Calculated properties

(011) Co2Mn2GeSi surface (#26); r²SCAN; r2SCAN-calculated adsorption energy E_ads for COOH: -2.05 eV; r2SCAN-calculated adsorption energy E_ads for HCOO: -2.54 eV; COOH adsorption energy minus HCOO adsorption energy with the r2SCAN meta-GGA functional: 0.489 eV
La2Au5Sn3 (P-4m2), (001) surface, slab: large; r²SCAN; r2SCAN-calculated adsorption energy E_ads for COOH: -0.20 eV
(001) Fe2LaGe2 surface (#139); r²SCAN; r2SCAN-calculated adsorption energy E_ads for COOH: -1.48 eV; r2SCAN-calculated adsorption energy E_ads for HCOO: -3.58 eV; COOH adsorption energy minus HCOO adsorption energy with the r2SCAN meta-GGA functional: 2.095 eV